With ωB97X-D3(BJ), we obtain for gas-phase silyl group transfer between YCl<sub>3</sub> and Si<sub>2</sub>H<sub>6</sub> producing Y(SiH<sub>3</sub>)Cl<sub>2</sub> and SiH<sub>3</sub>Cl a length of the newly formed Y–Si bond in the first product of 2.86 Å, a Mayer's bond order for the new yttrium-silicon bond in the first-listed product of 0.88, a Hirshfeld charge of Y in the first product of 0.83 e, a Si-Cl bond length in the second product (bond formed by the reaction) of 2.05 Å, a Mayer bond order (MBO) of the newly formed Si–Cl bond in the second product of 1.13 and a partial atomic charge of silicon in the second product (Hirshfeld method) of 0.34 e.
Calculations on gaseous Y(SiH3)Cl2⁺ (doublet, cation of: dichloro(silyl)yttrium) with ωB97X-D3(BJ) yield an Y–Si distance of 3.485 Å, a distance from central Y to ligand Cl of 2.356 Å, a Cl–Y–Cl angle of 116 °, a smallest chlorine–yttrium–silicon angle of 92 ° and a maximum bond angle θ(Cl-Y-Si) of 93 °.